{"compound": "Ta2NbRuPt2", "space_group": "Pmma", "method": "r2SCAN meta-GGA", "5d orbital population per Pt atom (occupied states)": 8.8, "normalized first moment of the occupied Pt 5d projected density of states about E_F [eV]": -4.27}
{"compound": "Ti5TaCo6", "space_group": "Cmmm", "method": "r2SCAN meta-GGA", "3d orbital population per Ti atom (occupied states)": 2.9, "normalized first moment of the occupied Ti 3d projected density of states about E_F [eV]": -2.31, "5d orbital population per Ta atom (occupied states)": 4.2, "normalized first moment of the occupied Ta 5d projected density of states about E_F [eV]": -2.81, "3d orbital population per Co atom (occupied states)": 7.8, "normalized first moment of the occupied Co 3d projected density of states about E_F [eV]": -2.68}
{"compound": "PaTe2Cl2", "space_group": "C2/m", "method": "r2SCAN+rVV10", "6d orbital population per Pa atom (occupied states)": 2.5, "5f orbital population per Pa atom (occupied states)": 1.7, "normalized first moment of the occupied Pa 5f projected density of states about E_F [eV]": -1.66, "5s orbital population per Te atom (occupied states)": 1.8, "normalized first moment of the occupied Te 5s projected density of states about E_F [eV]": -11.14, "5p orbital population per Te atom (occupied states)": 4.1}
{"compound": "Y5Ni2In", "space_group": "I4/mcm", "method": "r2SCAN meta-GGA", "5p orbital population per In atom (occupied states)": 2.7, "normalized first moment of the occupied In 5p projected density of states about E_F [eV]": -1.59}
{"compound": "Y5Os4Si14", "space_group": "P21/c", "method": "r2SCAN meta-GGA", "4d orbital population per Y atom (occupied states)": 2.2, "normalized first moment of the occupied Y 4d projected density of states about E_F [eV]": -2.90, "5d orbital population per Os atom (occupied states)": 7.3, "normalized first moment of the occupied Os 5d projected density of states about E_F [eV]": -3.00, "3p orbital population per Si atom (occupied states)": 2.8, "normalized first moment of the occupied Si 3p projected density of states about E_F [eV]": -3.63}
{"compound": "Cs2Co2PaO6", "space_group": "P21/m", "method": "r2SCAN+U", "5p orbital population per Cs atom (occupied states)": 5.9, "occupied Cs 5p band center relative to the valence band maximum [eV]": -7.54, "3d orbital population per Co atom (occupied states)": 7.0, "occupied Co 3d band center relative to the valence band maximum [eV]": -3.99, "6d orbital population per Pa atom (occupied states)": 1.7, "occupied Pa 6d band center relative to the valence band maximum [eV]": -3.62}
{"compound": "LaPuPd2As2O2", "space_group": "P4mm", "method": "r2SCAN meta-GGA", "4p orbital population per As atom (occupied states)": 3.5, "normalized first moment of the occupied As 4p projected density of states about E_F [eV]": -3.63, "2p orbital population per O atom (occupied states)": 4.7, "normalized first moment of the occupied O 2p projected density of states about E_F [eV]": -4.20}
{"compound": "Na2UF6", "space_group": "P-3", "method": "r2SCAN+U", "6d orbital population per U atom (occupied states)": 1.2, "occupied U 6d band center relative to the valence band maximum [eV]": -5.55, "5f orbital population per U atom (occupied states)": 2.6, "occupied U 5f band center relative to the valence band maximum [eV]": -0.95, "2p orbital population per F atom (occupied states)": 5.6, "occupied F 2p band center relative to the valence band maximum [eV]": -4.37}
{"compound": "Cr2O5", "space_group": "Cmcm", "method": "r2SCAN+U+rVV10", "3d orbital population per Cr atom (occupied states)": 3.9, "occupied Cr 3d band center relative to the valence band maximum [eV]": -4.05, "2p orbital population per O atom (occupied states)": 4.6, "occupied O 2p band center relative to the valence band maximum [eV]": -3.54}
{"compound": "Y2Ni3Ge4", "space_group": "Cmce", "method": "r2SCAN meta-GGA", "4p orbital population per Ge atom (occupied states)": 2.9, "normalized first moment of the occupied Ge 4p projected density of states about E_F [eV]": -3.40}
{"compound": "WMnRuAl", "space_group": "F-43m", "method": "r2SCAN meta-GGA", "5d orbital population per W atom (occupied states)": 4.7, "normalized first moment of the occupied W 5d projected density of states about E_F [eV]": -3.52, "3d orbital population per Mn atom (occupied states)": 6.1, "normalized first moment of the occupied Mn 3d projected density of states about E_F [eV]": -1.50, "4d orbital population per Ru atom (occupied states)": 7.4, "normalized first moment of the occupied Ru 4d projected density of states about E_F [eV]": -3.35}
{"compound": "Ti4CuGe3", "space_group": "I4/mcm", "method": "r2SCAN meta-GGA", "4p orbital population per Ge atom (occupied states)": 3.3, "normalized first moment of the occupied Ge 4p projected density of states about E_F [eV]": -3.45}
{"compound": "CuMn2CrO6", "space_group": "P1", "method": "r2SCAN+U", "3d orbital population per Cu atom (occupied states)": 9.2, "occupied Cu 3d band center relative to the valence band maximum [eV]": -4.03, "3d orbital population per Mn atom (occupied states)": 4.8, "occupied Mn 3d band center relative to the valence band maximum [eV]": -4.65, "3d orbital population per Cr atom (occupied states)": 4.1, "occupied Cr 3d band center relative to the valence band maximum [eV]": -2.75}
{"compound": "NbPd2Zn", "space_group": "P4/mmm", "method": "r2SCAN meta-GGA", "4d orbital population per Nb atom (occupied states)": 4.2, "normalized first moment of the occupied Nb 4d projected density of states about E_F [eV]": -2.27, "4d orbital population per Pd atom (occupied states)": 9.3, "normalized first moment of the occupied Pd 4d projected density of states about E_F [eV]": -3.58, "3d orbital population per Zn atom (occupied states)": 10, "normalized first moment of the occupied Zn 3d projected density of states about E_F [eV]": -7.49}
{"compound": "Sr2Sb2S5", "space_group": "Ima2", "method": "r2SCAN+rVV10", "5s orbital population per Sb atom (occupied states)": 1.8, "occupied Sb 5s band center relative to the valence band maximum [eV]": -9.07, "5p orbital population per Sb atom (occupied states)": 2.5, "3p orbital population per S atom (occupied states)": 4.9, "occupied S 3p band center relative to the valence band maximum [eV]": -3.06}
{"compound": "NaUP3O11", "space_group": "P21/c", "method": "r2SCAN meta-GGA", "6d orbital population per U atom (occupied states)": 1.7, "occupied U 6d band center relative to the valence band maximum [eV]": -3.28, "5f orbital population per U atom (occupied states)": 2.6, "occupied U 5f band center relative to the valence band maximum [eV]": -1.38, "3p orbital population per P atom (occupied states)": 1.1, "occupied P 3p band center relative to the valence band maximum [eV]": -5.71}
{"compound": "NbWMo2", "space_group": "Fm-3m", "method": "r2SCAN meta-GGA", "4d orbital population per Nb atom (occupied states)": 4.2, "normalized first moment of the occupied Nb 4d projected density of states about E_F [eV]": -2.47, "5d orbital population per W atom (occupied states)": 4.8, "normalized first moment of the occupied W 5d projected density of states about E_F [eV]": -2.65, "4d orbital population per Mo atom (occupied states)": 5.2, "normalized first moment of the occupied Mo 4d projected density of states about E_F [eV]": -2.48}
{"compound": "Rb2GaNpBr6", "space_group": "P21/c", "method": "r2SCAN+U", "4p orbital population per Rb atom (occupied states)": 6.0, "occupied Rb 4p band center relative to the valence band maximum [eV]": -10.61, "4s orbital population per Ga atom (occupied states)": 1.9, "occupied Ga 4s band center relative to the valence band maximum [eV]": -3.48, "4p orbital population per Ga atom (occupied states)": 0.9, "6d orbital population per Np atom (occupied states)": 1.8}
{"compound": "Sr3Pd2Si4", "space_group": "C2/m", "method": "r2SCAN meta-GGA", "4d orbital population per Pd atom (occupied states)": 9.4, "normalized first moment of the occupied Pd 4d projected density of states about E_F [eV]": -3.57, "3p orbital population per Si atom (occupied states)": 3.3, "normalized first moment of the occupied Si 3p projected density of states about E_F [eV]": -2.68}
{"compound": "Ti3PN", "space_group": "Cmcm", "method": "r2SCAN meta-GGA", "3d orbital population per Ti atom (occupied states)": 2.9, "normalized first moment of the occupied Ti 3d projected density of states about E_F [eV]": -2.48, "3p orbital population per P atom (occupied states)": 3.8, "normalized first moment of the occupied P 3p projected density of states about E_F [eV]": -4.58, "2p orbital population per N atom (occupied states)": 4.1, "normalized first moment of the occupied N 2p projected density of states about E_F [eV]": -5.35}
{"compound": "Cs2TlNpCl6", "space_group": "Pmmn", "method": "r2SCAN+U", "5f orbital population per Np atom (occupied states)": 4.2, "occupied Np 5f band center relative to the valence band maximum [eV]": -0.28, "3p orbital population per Cl atom (occupied states)": 5.5, "occupied Cl 3p band center relative to the valence band maximum [eV]": -3.16}
{"compound": "Ca3Mg8Zn3", "space_group": "Immm", "method": "r2SCAN meta-GGA", "3d orbital population per Zn atom (occupied states)": 10, "normalized first moment of the occupied Zn 3d projected density of states about E_F [eV]": -7.41}
{"compound": "La3Mn4Sn4", "space_group": "Immm", "method": "r2SCAN meta-GGA", "5s orbital population per Sn atom (occupied states)": 1.4, "normalized first moment of the occupied Sn 5s projected density of states about E_F [eV]": -7.77, "5p orbital population per Sn atom (occupied states)": 3.2, "normalized first moment of the occupied Sn 5p projected density of states about E_F [eV]": -2.44}
{"compound": "EuCuScSeS2", "space_group": "Cmcm", "method": "r2SCAN meta-GGA", "4p orbital population per Se atom (occupied states)": 4.8, "occupied Se 4p band center relative to the valence band maximum [eV]": -4.27, "3p orbital population per S atom (occupied states)": 4.8, "occupied S 3p band center relative to the valence band maximum [eV]": -4.14}